DFT results

* bare Cu(111) surface relative to amorphous HfO2 with 6.7 OH nm⁻², initial uptake of isopropoxodimethylaluminium with no inhibitor, precursor pressure of 10 Pa: transition-state theory on rev-vdW-DF2//r²SCAN+rVV10 (no better than guessing on published processes) (remark: this method missed its lab check on sticking probabilities; first steps on ideal surfaces, not a film's selectivity; one patch of a glass that a learned potential made; this approach missed its lab check on selectivity; uptake on Cu(111) may be too high; uptake on HfO2 may be too high) log10 of the Cu(111)/HfO2 uptake rate ratio at 150 °C -0.4